Computed values

When an isolated Si adatom on C11b-phase WSi2(110) with Si/W termination (ideal cut) is calculated with r2SCAN (remark: not checked against measurements; this ideal face wouldn't be stable in equilibrium), the Vineyard attempt frequency (along [-110]) is 15 THz and the magnitude of the saddle's imaginary frequency (along [-110]) is 3.9 THz.

We ran RPBE on r2SCAN geometries on an excess Ge atom in non-crystalline Cu50Zr50 (relaxed from the largest voids, mean over sites) (remark: the same calculation in r2SCAN missed its lab check; a learned potential made the glass; other atoms move most in some hops; single hops understate the barrier to diffusion) and found that its barrier of the easiest single hop is 0.70 eV.

When the N-In pair (N_O–In_Hf) in monoclinic HfO2 (P21/c, #14) (charge +3, spin 1/2, on the O site with 3 Hf at a mean 2.08 Å, about C1 symmetry, nucleus: N with 2 O at 1.34 to 1.37 Å and 2 Hf at 2.43 to 2.58 Å, part of the defect and with the most spin) is calculated with PBEsol on HSE06 geometries, the isotropic ¹⁴N hyperfine coupling a is 23.9 MHz, the axial ¹⁴N hyperfine coupling b (A∥ = a + 2b) is 35.8 MHz, the quadrupole coupling eQVzz/h of ¹⁴N is 4.86 MHz and the net spin on the atom (in its Voronoi cell) is 0.588 electrons.

When CH3CHCH2* ⟶ CH2CHCH2* + H* on a 15.8 nm⁻² Si-precovered, Si-terminated PtSi(011) surface (b < a < c) (1.58 nm² cell) is calculated with RPBE//rev-vdW-DF2 (remark: not checked against measurements; the surface itself rearranges; the layer rearranges into a lower form than its reference; an adsorbed state may be short-lived; the search may have missed a lower arrangement of the layer), the reaction energy (each species adsorbed separately) is 0.38 eV.

When diamond(111), with one H on each top C atom, after adsorbing 2.3 O per nm² (0.88 nm² cell) is calculated with r2SCAN+rVV10 (remark: from a provisional projection), the mean O-C ICOHP (added O bonded to 1 C and 1 H) is -11.34 eV, the mean O-C bond order ICOBI (added O bonded to 1 C and 1 H) is 0.93, the mean O-H ICOHP (added O bonded to 1 C and 1 H) is -9.50 eV and the mean O-H bond order ICOBI (added O bonded to 1 C and 1 H) is 0.78.

We ran r2SCAN on the recoil ejection of MoF from the surface of F/Mo(100) at a coverage of 1.3 atoms/nm² (kick along the outward normal to the group MoF as a whole with ligands that it shared with its neighbours, which has 9 Mo-Mo and 1 F-Mo bonds to the surface and whose Mo lies 1.69 Å below the highest atom, 0.79 nm² cell at 0 K) and found that its mean length of its Mo-Mo bonds to the surface (before the kick) is 2.96 Å, its length of its F-Mo bond to the surface (before the kick) is 2.14 Å, its Mo-F bond length within the group (before the kick) is 2.14 Å, its total Bader charge of the group (before the kick) is -0.44 e, its Bader charge of the kicked Mo (before the kick) is 0.26 e and its mean Bader charge of the Mo bonded to it (before the kick) is 0.02 e.

We ran HSE06 on r2SCAN geometries on a Zn atom (bonded to 4 O; 3.65 Å from the defect) at interstitial H (charge -1; as a hydroxyl; nearest metals Zn at 2.5 Å, Zn at 2.5 Å, In at 2.7 Å, In at 2.9 Å and Zn at 3.0 Å) in amorphous In-Zn-O with In:Zn = 1:2 (remark: such values missed their lab check; a learned potential made the glass; it may ionize in a larger cell; metals trap two of the electrons, and in HSE06 such forms are almost never as stable as charge +1; includes a lasting rearrangement of the glass) and found that its quadrupole coupling C_Q of ⁶⁷Zn is 11.0 MHz.

When TaF adsorbed on Si-terminated TaSi2(10-12) precovered with 2.6 SiCl per nm² (1.53 nm² cell) is calculated with RPBE//rev-vdW-DF2 (remark: the same calculation in rev-vdW-DF2 missed its lab check on clean surfaces), the formation energy (against Ta(s), HF(g) and H2(g)) is -2.04 eV and the change in adsorption energy from the clean surface (positive if weaker) is -0.38 eV.

When an O atom (bonded to 2 In and 1 Ga; 2.89 Å from the defect) at an O vacancy (charge +2; the missing O was bonded to 3 In and 1 Ga; nearest metals Ga at 1.8 Å, In at 2.1 Å, In at 2.1 Å, In at 2.6 Å and Ga at 3.8 Å) in amorphous In-Ga-O with In:Ga = 2:1 is calculated with r2SCAN (remark: such values missed their lab check; a learned potential made the glass; includes a lasting rearrangement of the glass; the sign means little, as η is near 1), the quadrupole coupling C_Q of ¹⁷O is -4.76 MHz and the field-gradient asymmetry η is 0.96.

We ran r2SCAN+rVV10//rev-vdW-DF2 on the reaction Ni(CH2CHCH2)(Cp)* → Ni(CH2CHCH2)* + (Cp)* on Si-terminated NiSi2(111) precovered with 5.2 CH2CHCH2 per nm² (1.15 nm² cell) (remark: the same calculation in rev-vdW-DF2 missed its lab check on clean surfaces' barriers; counts from the reactant's rearranged layer; the top may be too high, as its layer is in a higher form than the reactant's; the search may have missed a lower arrangement of the layer; a lower path may have been missed; only an estimate, as no saddle converged) and found that its energy of the transition state relative to the gas-phase reactant is 3.83 eV.

We ran rev-vdW-DF2 on an ordered monolayer of the phosphonic acid C11H23O3P (R-PO(OH)2 → RPO3H* + H*, R = undec-10-enyl, H* on a surface anion) on bare monoclinic WO3(001) (3.69 molecules per nm², 2 per cell) (remark: this kind of calculation missed its lab check; such tilts were far too large; protons moved, so the layer isn't quite the equation's product) and found that its mean tilt of the tails from the surface normal is 48.5 degrees.

When a Ga atom (bonded to 4 O and 1 H; to 4 O without the defect; 1.94 Å from the defect) at an O vacancy with one H 4.1 Å away (charge +1; as H on metal; the missing O was bonded to 3 Ga; the metals nearest to the vacant site are Ga at 2.2 Å, Ga at 2.6 Å, Ga at 2.9 Å, Ga at 3.1 Å and Ga at 3.1 Å) in amorphous In-Ga oxide (In:Ga = 1:5) is calculated with r2SCAN (remark: not checked against measurements; a learned potential made the glass; without the cell's charged background, about 0.2 eV higher per unit of positive charge; with the core hole its sign may differ), the initial-state Ga 1s binding-energy shift (relative to its element's mean in the defect-free film) is 0.28 eV and the initial-state Ga 1s binding-energy shift (relative to the same atom without the defect) is -0.11 eV.

We ran LDA on monolayer SnTe in the SnS structure (at +2% strain along the armchair axis with the other axis held, in a form that is relaxed from a start with the two planes slid opposite ways, and the metals close together between the chalcogens, on the polar form's lattice) (remark: not checked against measurements) and found that its energy relative to the polar form is 229.68 meV per 4-atom cell.

When the band of the less bonded S-H stretch of hydrogen-bonded SH2 bonded to Zn (one mode per cell) on zinc-blende ZnS(110) slab bearing two intact H2S, one SH and one H for every three surface Zn atoms (1.2 nm² cell) is calculated with rev-vdW-DF2 (remark: not checked against measurements), the infrared intensity (per cell, field normal to the surface) is 1.4 km/mol.

When vacant O site near the boundary between non-crystalline Al2O3 and non-crystalline InGaZn4O7 (0.4 Å into the amorphous Al2O3 from interface 2) is calculated with r2SCAN (remark: one site in one model; one charge is only metastable; the defect moves or rebonds away from this site; a lower state of another sort isn't counted; an unsure charge correction; a lower structure may be missing; the same calculation in HSE06 missed its lab check), the transition level above valence band of amorphous InGaZn4O7 (+2/+1) is 4.30 eV and the transition level above valence band of amorphous InGaZn4O7 (+2/0) is 2.40 eV.

When the gas-phase OA reaction Rh(hfac)(CO) + HI ⟶ RhH(hfac)I(CO) (hfac: hexafluoroacetylacetonate) is calculated with PW6B95-D3(BJ)//ωB97X-D3(BJ) (remark: the same calculation in ωB97M-V missed its lab check on transition metals' reaction enthalpies), the reaction enthalpy at 298 K is -145.0 kJ/mol.

When Cd on N's site in Ti2N (P42/mnm) (rich limits set by the pure elements or spontaneous vacancies, ignoring other compounds) is calculated with PBEsol on r2SCAN geometries (remark: not checked against measurements), the solution energy (Ti-rich, Cd from bulk Cd) is 5.31 eV and the solution energy (N-rich, Cd from bulk Cd) is 9.73 eV.

We ran r2SCAN+rVV10 on the band of the rock of CH3 bonded to C (mixed with the C-C stretch of CH3 bonded to C; the 3rd highest in wavenumber of 4 such; 2 modes per cell) at the reacting site before the step O-AlMe(OiPr)* + H2O → O-Al(OH)(OiPr)* + CH4 (earlier: AlMe2(OiPr) monomer binds at O-H and loses Me as CH4) on amorphous InGaZnO4 surface with 6.9 OH groups per nm² (1.2 nm² cell) (remark: such values missed their lab check in r2SCAN+rVV10; one small patch, and a learned potential made the glass) and found that its harmonic wavenumber of the band's lowest mode is 933 cm-1 and its harmonic wavenumber of the band's highest mode is 946 cm-1.

When an individual Ag atom on an uncovered InAs(110) substrate is calculated with HSE06//r2SCAN+rVV10 (remark: the same calculation in r2SCAN+rVV10 missed its lab check on barriers), the hopping diffusion barrier in the easiest direction is 0.256 eV and the hopping diffusion barrier in the second easiest direction is 0.676 eV.

We ran PBEsol ΔSCF on HSE06 geometries on a Ga atom (bonded to 3 O at 1.89 to 1.92 Å and 1 In at 2.71 Å; 1.8 Å from the defect's centre; 1.2 Å into the amorphous In3GaZn2O8 from the interface) at an O vacancy (charge 0; 1.1 Å into the amorphous In3GaZn2O8 from the interface) in a stack of Al2O3 on In3GaZn2O8 (both amorphous) (remark: atoms' shifts narrowly missed their lab check; one small model of the interface; includes a wider rearrangement of the stack; atoms move off their sites) and found that its core-level Ga 2p binding-energy shift (relative to the mean line inside the amorphous In3GaZn2O8 without the defect) is -0.18 eV, its initial-state part of the Ga 2p shift (relative to the mean line inside the amorphous In3GaZn2O8 without the defect) is 0.38 eV and its final-state (screening) part of the Ga 2p shift (relative to the mean line inside the amorphous In3GaZn2O8 without the defect) is -0.56 eV.

We ran r2SCAN on an O atom (bonded to 2 In and 1 Zn; 3.69 Å from the defect) at interstitial H (charge -1; as a hydroxyl; nearest metals Ga at 2.3 Å, Zn at 2.6 Å, Ga at 2.6 Å, In at 2.8 Å and In at 2.8 Å) in amorphous indium gallium zinc oxide with an atomic ratio of In:Ga:Zn = 2:1:3 (remark: such values missed their lab check; a learned potential made the glass; metals trap two of the electrons, and in HSE06 such forms are almost never as stable as charge +1; includes a lasting rearrangement of the glass) and found that its quadrupole coupling C_Q of ¹⁷O is 4.30 MHz and its field-gradient asymmetry η is 0.45.

We ran rev-vdW-DF2 on the band of the bend of CH bonded to two C and Hf (mixed with the C-C stretch of CH bonded to two C and Hf; the 4th highest in wavenumber of 6 such; 4 modes per cell) at the reacting site before the step O-Hf(C5H5)2Cl* + H2O → O-Hf(C5H5)2(OH)* + HCl (earlier: HfCp2Cl2 binds at O-H and loses Cl as HCl) on α-cristobalite SiO2(101) surface with 4.9 single silanol groups per nm² (1.6 nm² cell) (remark: not checked against measurements) and found that its infrared intensity (per cell, field normal to the surface) is 15 km/mol.

When the gas-phase dissociation TiH(vinyl)3⁺ (rearranged) → TiH(vinyl)2⁺ + C2H3 is calculated with ωB97M-V//ωB97X-D3(BJ) (remark: not checked against measurements), the dissociation energy at 0 K is 3.97 eV.

When a C vacancy with added 4 H near the interface of nitrided SiO2 on the polar faces of 4H-SiC (3.8 Å into the 4H-SiC from interface 1, the Si face, (0001), of 4H-SiC against nitrided SiO2) is calculated with HISS (remark: one site in one model; shallow levels aren't counted), the stable charge with the Fermi level at the VBM of 4H-SiC is 2 e and the stable charge with the Fermi level at the CBM of 4H-SiC is 0.00 e.

When the surface step CH2CHCH2* + O* → CH2CHCH* + OH* on the (100) face of rhodium is calculated with optB88-vdW//rev-vdW-DF2 (remark: the same calculation in rev-vdW-DF2 missed its lab check), the activation barrier from the separately adsorbed reactants is 1.13 eV.

We ran r2SCAN on an O atom (bonded to 4 In; 2.92 Å from the defect) at an O vacancy holding one H (charge -1; as H on metal; the missing O was bonded to 3 In; nearest metals In at 1.8 Å, In at 2.2 Å, In at 2.2 Å, In at 2.9 Å and In at 3.6 Å) in amorphous In-Ga-Zn oxide (In:Ga:Zn = 10:1:1) (remark: such values missed their lab check; a learned potential made the glass; it may ionize in a larger cell; metals trap two of the electrons, and in HSE06 such forms are almost never as stable as charge +1) and found that its quadrupole coupling C_Q of ¹⁷O is 2.92 MHz and its field-gradient asymmetry η is 0.15.

When Au substituting for Si in rhodium silicide (RhSi) (Pnma, #62) (rich limits set by the pure elements or spontaneous vacancies, ignoring other compounds) is calculated with PBEsol on r2SCAN geometries (remark: not checked against measurements), the solution energy (Rh-rich, Au from bulk Au) is 1.60 eV and the solution energy (Si-rich, Au from bulk Au) is 3.37 eV.

When the gas-phase reaction HfCpCl3 + Si(OCH3)(OSiH3)3 → Hf(CH3O)CpCl2 + SiCl(OSiH3)3 (second reactant: a molecular model of a methoxy group; surface modeled: silica) is calculated with ωB97X-D3(BJ), the reaction entropy at 298 K and 1 bar is -5.2 J/(mol K).

We ran r2SCAN on HSE06 geometries on Tc substituting for Sn in rutile SnO2 (P42/mnm, #136) (charge 0, spin 3/2, about D2h symmetry, nucleus: O with 3 Sn at 2.06 to 2.07 Å, 3.81 Å from the atom with the most spin, mean of 4 alike) and found that its quadrupole coupling eQVzz/h of ¹⁷O is 6.37 MHz and its net spin on the atom (in its Voronoi cell) is 0.006 electrons.

When O_Sb at the Al core of the 30° Shockley partial dislocation in aluminum antimonide (AlSb) (F-43m, #216) (Burgers vector 1/6⟨112⟩, line along ⟨110⟩, glide plane (111), core structure: glide set, with its core atoms paired along the line, one defect per 17.5 Å of line) is calculated with HSE06 on r2SCAN geometries (remark: not checked against measurements), the most stable charge state (at the core, Fermi level at mid-gap) is 1 e, the most stable charge state (in the bulk, Fermi level at mid-gap) is -1 e and the transition level above the bulk valence band (+1/-1, in the bulk) is 0.74 eV.

We ran RPBE ΔSCF on r2SCAN+rVV10 geometries on a surface Ti atom (bonded to 5 N, and to Br of the adsorbate; level with the adsorbate-free surface's top heavy atom; one of 4 alike) beside intact adsorbed TiBr4 on bare (100) face of TiN (coverage 0.86 per nm²) (remark: its lab check passed, but had no case like this; its calibration, in a metal, may not carry over) and found that its core-level Ti 2p3/2 binding energy (from the Fermi level, calibrated to one measured line) is 454.86 eV.

When a slab model of the monoclinic Hf0.5Zr0.5O2 (001) surface (P21/c, free-standing, 6 cation layers) (Hf and Zr in alternate planes, 2×1 cell, bare, doped with 2 In for Hf and 1 O vacancy per 53 Å² cell, dopants in the middle layers) is calculated with r2SCAN on r2SCAN+rVV10 geometries (remark: not checked against measurements), the solution energy (taking up bixbyite In2O3 and giving off monoclinic HfO2) is 0.869 eV per In.